With BEEF-vdW on rev-vdW-DF2 geometries, we obtain for an ordered monolayer of the phosphonic acid C11H25O4P (R-PO(OH)2 → RPO3H* + H*, R = 11-hydroxyundecyl, H* on a surface anion) on adsorbate-free monoclinic HfO₂(001) surface (remark: this kind of calculation missed its lab check; at one density or more, includes a rearrangement of the surface; at one density or more, protons moved, so the layer isn't quite the equation's product) a preferred areal density based on per-molecule energy (2.53 versus 3.79) of 2.53 molecules/nm².
Calculations on an ordered monolayer of the thiol C7H8S (R-SH → RS* + ½ H2, R = benzyl) on Cu(111) (clean surface) with r2SCAN+rVV10 on rev-vdW-DF2 geometries (remark: this kind of calculation missed its lab check; without the metal adatoms that real thiolates bind) yield a surface density that minimises the energy per adsorbed molecule (3.64, 4.55 and 5.21 compared) of 3.64 molecules/nm².
Calculations on an ordered monolayer of the sulfonic acid C4H10O3S (R-SO3H → RSO3* + H*, R = butyl, H* on a surface anion) on bare Cu₂O(111) surface with BEEF-vdW on rev-vdW-DF2 geometries (remark: this kind of calculation missed its lab check; a non-stoichiometric surface may be more stable; at one density or more, not every molecule is bonded to the surface; at one density or more, protons moved, so the layer isn't quite the equation's product; at one density or more, includes a rearrangement of the surface) yield a preferred areal density based on per-molecule energy (3.23 versus 4.84) of 3.23 molecules/nm².
Calculations on an ordered monolayer of the phosphonic acid C10H6F17O3P (R-PO(OH)2 → RPO3* + H2, R = 1H,1H,2H,2H-perfluorodecyl) on W(110) (clean surface) with BEEF-vdW on rev-vdW-DF2 geometries (remark: this kind of calculation missed its lab check) yield a surface density that minimises the energy per adsorbed molecule (2.36, 2.83 and 3.54 compared) of 3.54 molecules/nm².
With optB88-vdW on rev-vdW-DF2 geometries, we obtain for an ordered monolayer of the phosphonic acid C18H39O3P (R-PO(OH)2 → RPO3H* + H*, R = octadecyl, H* on a surface anion) on bare (0001) surface of α-Al₂O₃ (remark: this kind of calculation missed its lab check; at one density or more, protons moved, so the layer isn't quite the equation's product; at one density or more, includes a rearrangement of the surface) a surface density that minimises the energy per adsorbed molecule (2.56, 3.41 and 5.11 compared) of 2.56 molecules/nm².
With rev-vdW-DF2, we obtain for an ordered monolayer of the thiol C4H10S (R-SH → RS* + ½ H2, R = butyl) on Mo(110) (clean surface) (remark: this kind of calculation missed its lab check) a surface density that minimises the energy per adsorbed molecule (3.58, 4.09 and 4.77 compared) of 3.58 molecules/nm².